Calculations on an O vacancy near the interface of SiO2 on the (0001) and (000-1) faces of 4H-SiC (3.1 Å into the amorphous SiO2 from interface 1, the Si face, (0001), of 4H-SiC against SiO2, total charge 0, reaction: Si-Si + NH3 → Si-NH2 + H-Si) with hybrid DFT (HSE06) (remark: one path at one site in one model; the bonds that change differ from those named; an end point may not be fully relaxed; the reactants have a lower arrangement; not checked against measurements) yield an energy of the initial state with respect to the neutral site plus free NH3 of 0.88 eV.